Computed values

NiSi (Pnma), free-standing 3.06 nm thick (001) film, 44 atomic layers, both faces Si-terminated and cut 0.59 Å above the next Ni layer, 300 K, current along [010] by PBEsol on rescaled r2SCAN geometries (remark: not checked against measurements; a slightly lower magnetic state may exist) -> ballistic conductance per width 20.6 G₀/nm, ballistic conductance per cross-sectional area 0.522 ×10¹⁵ S/m², ratio to the bulk's ballistic conductance per area 0.903, ratio to the bulk's conductivity (at the same constant relaxation time) 0.777
non-crystalline Si₂N₂O, one Kr atom, at one cell's bottleneck, in a ring of 6 Si, 5 N and 1 O atoms, centred 1.72 Å from the nearest atom of the undisturbed glass, closest contact Kr to Si 2.35 Å, at the transition state by r2SCAN+rVV10 (remark: a learned potential made the glass; bonds of the glass change) -> harmonic wavenumber of the guest with the glass held still (highest mode) 270 cm-1, harmonic wavenumber of the guest with the glass held still (2nd highest mode) 210 cm-1
amorphous InGaZnO₄ generated with a cooling rate of 3 K/ps, O atom (bonded to 1 In and 3 Zn at 1.97 to 2.12 Å), melt-quench model no. 1, without defects by LAK on r2SCAN geometries (remark: such values missed their lab check; a learned potential made the glass) -> quadrupole coupling C_Q of ¹⁷O 2.48 MHz
gaseous In(NEtMe)3, name: tris(ethylmethylamido)indium by ωB97M-V without VV10//ωB97X-D3(BJ) (remark: not checked against measurements) -> mean static electronic polarizability 26.5 Å³
Ti5Si3 (P63/mcm), randomly placed Ti vacancies, 6.2 per 100 lattice sites, or 10% of the Ti sites by r2SCAN on PBEsol geometries -> rough share of the projected density of states at the Fermi level (on Ti) 97 %, rough share of the projected density of states at the Fermi level (on Si) 3 %
gas-phase dissociative electron attachment e⁻ + V(O)Me → VMe⁻ + O by r2SCAN-D4//ωB97X-D3(BJ) (remark: not checked against measurements) -> thermochemical threshold energy at 0 K 6.12 eV
monoclinic zirconia, C_O–Hᵢ, charge +3, at a 3-fold site of O, C1 symmetry, local vibrational mode: the highest of 5, mainly a stretch of C-H by HSE06 at r2SCAN's lattice -> harmonic wavenumber 3123 cm-1
Be + P system (two neutral atoms in free space), lowest electronic state found, relative to the separated-atom limit by scalar-relativistic PBE0 (remark: not checked against measurements) -> interaction energy (0.07 Å apart) 7856.8 eV, interaction energy (0.1 Å apart) 4682.0 eV, interaction energy (0.125 Å apart) 3294.7 eV, interaction energy (0.15 Å apart) 2436.5 eV, interaction energy (0.2 Å apart) 1484.9 eV, interaction energy (0.25 Å apart) 996.9 eV
amorphous SiO₂ with a methylated surface, used as a model of SiOCH, having 2.8 Si-CH₃ and 1.4 OH per square nanometer, reaction O-H* + Zr(NMe2)4 → O-Zr(NMe2)3* + HNMe2 (Zr(NMe2)4 = tetrakis(dimethylamido)zirconium), supercell area of 1.45 nm² by optB88-vdW//r2SCAN+rVV10 (remark: not checked against measurements; one patch of a glass that a learned potential made; the slab may have a lower form) -> reaction energy (from the separated reactants to the adsorbed products) -2.56 eV, reaction energy (from the separated reactants to the separated products) -1.79 eV, desorption energy of the gaseous product 0.78 eV
B19 WIr (Pmma), r2SCAN structure, axes b < a < c by PBEsol -> product ρλ of resistivity and mean free path (constant mean free path, along a) 6.86 ×10⁻¹⁶ Ω m², product ρλ of resistivity and mean free path (constant mean free path, along b) 6.87 ×10⁻¹⁶ Ω m², product ρλ of resistivity and mean free path (constant mean free path, along c) 9.27 ×10⁻¹⁶ Ω m², product ρλ of resistivity and mean free path (constant mean free path, from the conductivity's mean over directions) 7.51 ×10⁻¹⁶ Ω m²
second transition state in the aqueous cleavage of the Si-F bond of Si(OSiH3)(OH)2-F (a cluster model of fluorinated SiO2) by OH⁻, 3 further explicit waters, etchant at 1 mol/L, associative path; at this point: Si-F breaks by B3LYP-D4/C-PCM -> Si-F distance (bond to the leaving group) 2.180 Å, magnitude of the imaginary frequency 148 cm-1
scission of surface-bound SiF₂N(CH₃)₂ into surface-bound N(CH₃)₂ and SiF₂ on the Co/Si termination of CoSi(100) by RPBE//rev-vdW-DF2 -> activation barrier from the adsorbed reactant 0.83 eV
interstitial H near the interfaces of HfO₂ on an interfacial SiO₂ layer on Si(110), 0.1 Å into the amorphous SiO2 from interface 3, the second interface of SiO2 with HfO2, bonded to 1 O at charge +1, bonded to 2 Hf at charge -1 by HSE06 (remark: one site in one model; one charge is only metastable; this method missed its lab check; includes rebonding) -> mass-weighted displacement ΔQ between the charge states (+1/0) 11.8 amu^½ Å
ruthenium (P6₃/mmc), freestanding (112̄0) thin film (t = 0.68 nm), at 300 K, for charge transport in the [11̄00] direction in a slab of 5 atomic planes by r2SCAN (remark: not checked against measurements; magnetic here, unlike the bulk, perhaps spuriously; functionals differ widely on its moments) -> ballistic conductance per width (Fermi level shifted by -0.2 eV) 6.48 G₀/nm, ballistic conductance per width (Fermi level shifted by -0.1 eV) 5.93 G₀/nm, ballistic conductance per width (Fermi level shifted by +0.1 eV) 6.86 G₀/nm, ballistic conductance per width (Fermi level shifted by +0.2 eV) 8.23 G₀/nm
wurtzite AlN with 50% In on the cation sublattice, zero stress, one Al₂₄In₂₄N₄₈ SQS supercell, coherent switching path through the planar layered-hexagonal structure by r2SCAN (remark: not checked against measurements) -> switching barrier 344.9 meV per formula unit, energy of the reversed state relative to the start, with the dopants left in place 1.4 meV per formula unit, spontaneous polarization (half the charge switched along c) 119.7 μC/cm²
the gas-phase dissociative ionization e⁻ + Mg(iPr)Cl → MgCl + iPr⁺ + 2 e⁻ by r2SCAN-D4//ωB97X-D3(BJ) (remark: not checked against measurements) -> thermochemical threshold energy at 0 K 9.26 eV
monoclinic hafnium oxide (P2₁/c), interstitial Cr diffusion, path: the lowest for long-range travel along one line, charge +3 by r2SCAN (remark: a rival form or path lies close; the supercell may bias an open shell's anisotropy; not checked against measurements) -> slope of the migration barrier with tensile biaxial strain in the (001) plane -176 meV/%, slope of the migration barrier with tensile strain under uniaxial stress along [100] -45 meV/%
bare C54-phase TiSi₂(001), Ga atom (in C4H10Ga; bonded to 2 C, and to 2 Si and 2 Ti of the surface) of reacted GaEt3 (split into C4H10Ga (on Si and Ti) and C2H5 (on Si and Ti)), surface concentration Γ = 0.64 nm⁻² by PBEsol ΔSCF on r2SCAN+rVV10 geometries (remark: its lab check passed, but had no case like this; the thin slab distorts; the surface is metastable, as it has a lower form; its calibration, in a metal, may not carry over; other products may be lower) -> core-level Ga 2p3/2 binding energy (from the Fermi level, calibrated to one measured line) 1116.53 eV
NH₂/NH₃-terminated AlN(0001), with NH₂ on 3/4 and NH₃ on 1/4 of the topmost Al atoms, reaction Ru(PhEt)(Et-chd) → Ru(PhEt)* + Et-chd (Ru(PhEt)(Et-chd) = (1-ethyl-1,4-cyclohexadiene)(ethylbenzene)ruthenium), supercell area of 1.00 nm² by r2SCAN+rVV10 (remark: this method missed its lab check on barriers; a lower path may exist; from a constrained structure, not a true saddle; the polar slab has an unscreened field) -> transition-state energy (relative to the separated reactants) 1.17 eV
4H-silicon carbide, point defect Br_C, polytype 4H, site C_h, q = +3, N_def = 1E20 cm^-3, carrier scattering excluded, direction-averaged by PBEsol (partly with r2SCAN force constants) + T-matrix and Boltzmann transport (remark: the same calculation in r2SCAN missed its lab check on dopants that give free carriers; the defect's scattering is probably a little low; from a small supercell, whose images affect the defect strongly) -> lattice thermal conductivity at 200 K 249 W/(m K), lattice thermal conductivity at 400 K 115 W/(m K), lattice thermal conductivity at 600 K 80.1 W/(m K)
gas-phase reaction MoH5 → MoH4 + H by PBE0-D3(BJ) -> Mo-H distance to the leaving ligand in the reactant 1.702 Å, total Wiberg-Mayer bond order to the leaving ligand 0.95, relaxed force constant of the bond that breaks 209 N/m, Bader charge on the leaving ligand in the reactant -0.38 e, electronic dissociation energy to unrelaxed fragments 261 kJ/mol
gaseous Ga(OMe)2, name: dimethoxogallium by binary-encounter-Bethe (BEB) theory on Hartree-Fock orbitals with an ωB97M-V threshold (remark: not checked against measurements) -> total electron-impact ionization cross section at 70 eV 11.2 Å², total electron-impact ionization cross section at 100 eV 11.3 Å², total electron-impact ionization cross section at 200 eV 9.47 Å², total electron-impact ionization cross section at 500 eV 5.93 Å², total electron-impact ionization cross section at 1000 eV 3.72 Å²
substitutional Cl at the Ni site 1.4 Å below the Al-terminated NiAl(100) surface by BEEF-vdW on rescaled rev-vdW-DF2 geometries (remark: the same calculation in rev-vdW-DF2 missed its lab check on pure metals; metastable, as the impurity lies over 1 eV lower away from the site) -> segregation energy (from the like site 4.3 Å deep, negative if this site is favored) -0.39 eV
fluorinated β-Ga2O3(010), with 2.9 terminal F and 8.7 bridging F per nm², etch step *GaF3 + HCl(g) → *GaF3-Cl + H (on 1 O) (HCl splitting its H-Cl bond), in-plane cell area of 1.37 nm² by HSE06-D3(BJ)//r2SCAN+rVV10 (remark: not checked against measurements; the surface is metastable, as it has a lower form) -> activation barrier (from the adsorbed state) 1.50 eV, transition-state energy (relative to the separated reactants) 0.88 eV
bare (110) face of RuAl, surface Ru atom (bonded to 6 Al and 4 Ru, and to Cl of the adsorbate; 0.2 Å above the adsorbate-free surface's top heavy atom; one of 3 alike) beside intact adsorbed SnCl4, surface concentration Γ = 1.00 nm⁻² by r2SCAN ΔSCF on r2SCAN+rVV10 geometries (remark: its lab check passed, but had no case like this; partly dissociated, with a bond stretched by over 18%; its calibration, in a metal, may not carry over; at best metastable, as a reacted form is lower) -> core-level Ru 3d5/2 binding energy (from the Fermi level, calibrated to one measured line) 278.84 eV
Rh(C2H4)2Cp adsorbed on Rh(111) by rev-vdW-DF2 (remark: this method missed its lab check) -> formation energy (against Rh(C2H4)2Cp(g)) -1.41 eV, formation energy (against Rh(s), CH4(g) and H2(g)) 8.99 eV
decomposition of adsorbed SiH₂Cl to adsorbed SiH₂ and adsorbed Cl on silicon-terminated HfSi(210) (indexed with b < c < a) by RPBE//rev-vdW-DF2 (remark: not checked against measurements) -> reaction energy (each species adsorbed separately) -0.49 eV
bare (100) face of TiN, reaction [C2H2N3]* + Ru(EtCp)2 → EtCp* + [C2H2N3]Ru(EtCp)* (Ru(EtCp)2 = bis(ethylcyclopentadienyl)ruthenium) at a full inhibitor layer of 1,2,4-triazole (bound by triazole → C2H2N3* + ½ H2; 5.6 per nm²), less one molecule per cell,, A = 1.78 nm², P = 10 Pa by transition-state theory on r2SCAN+rVV10 (remark: not checked against measurements; a lower path may exist; from a constrained structure, not a true saddle; the final products' energy is unknown; with estimated vibrations) -> log10 of the net rate per site in s⁻¹, ignoring competing reactions (150 °C) -56.2, log10 of the net rate per site in s⁻¹, ignoring competing reactions (250 °C) -45.7, log10 of the net rate per site in s⁻¹, ignoring competing reactions (350 °C) -38.4
S + Zr system (two neutral atoms in free space), lowest electronic state found, relative to the separated-atom limit by scalar-relativistic ωB97M-V (remark: not checked against measurements) -> interaction energy (1.1 Å apart) 74.56 eV, interaction energy (1.2 Å apart) 47.69 eV, interaction energy (1.3 Å apart) 30.41 eV, interaction energy (1.4 Å apart) 18.17 eV, interaction energy (1.5 Å apart) 9.497 eV, interaction energy (1.6 Å apart) 3.652 eV
β-Si₃N₄(0001) (NH₂: 6.0 nm⁻², NH: 6.0 nm⁻²), band of the antisymmetric N-C stretch of CH3 bonded to N (mixed with the skeletal bend at Hf bonded to five N; rock of CH3 bonded to N; 2 modes per cell) at the reacting site after the step N-H* + Hf(NMe2)4 → N-Hf(NMe2)3* + HNMe2, simulation cell of 1.5 nm² by rev-vdW-DF2 (remark: the product may have lower forms) -> mean length of the stretching bonds 1.451 Å
amorphous In-Ga oxide (In:Ga = 3:1), O atom (neighbours Ga at 1.88 Å (which has 4 O), Ga at 1.91 Å (4 O), In at 2.19 Å (5 O), In at 2.55 Å (6 O); 2.25 Å from the defect) at an O vacancy (charge +2; the missing O was bonded to 4 In and 1 Ga; nearest metals Ga at 2.2 Å, In at 2.2 Å, In at 2.4 Å, In at 2.5 Å and In at 2.6 Å), 1 eV broadening, energy scale calibrated to ZnO's measured peak by r2SCAN with a full core hole (remark: such values missed their lab check; a learned potential made the glass; includes a lasting rearrangement of the glass) -> onset of the O K-edge absorption (where the cross-section reaches 0.25 Mb) 532.43 eV, centroid of the O K-edge absorption (over 528 to 548 eV) 538.49 eV, peak energy of the O K-edge absorption (1st of 2 peaks) 534.2 eV, peak energy of the O K-edge absorption (2nd of 2 peaks) 538.7 eV
gas-phase reaction SiH2Br2 + HF → SiHFBr2 + H2 by CCSD(T)//PBE0-D3(BJ) (remark: not checked against measurements; the barrier from the reactants' complex may be much higher) -> activation enthalpy at 298 K (one step, from separated reactants) 137.7 kJ/mol